Calculated properties

hcp Al (space group P63/mmc), (10-10) surface, 14.8 Å film | WC | workfunction: 4.23 eV; vs experiment: Al (fcc, Fm-3m): work function 4.08 eV